{"formula": "Ge-I", "case": "single vacancy complexed with an interstitial F atom (V_Ge–F_i), at the measured lattice, charge -1, spin 1, about Cs symmetry, nucleus: Ge with 3 Ge at 2.47 to 2.53 Å, 3.36 Å from the atom with the most spin", "xc": "r²SCAN on HSE06 geometries", "remark": "the ground state is unsure; probably depends on the cell's size; the isotropic part lacks core polarization", "isotropic ⁷³Ge hyperfine constant [MHz]": -124, "uniaxial part (A∥ − A_iso)/2 of the Ge-73 hyperfine tensor [MHz]": -2.68}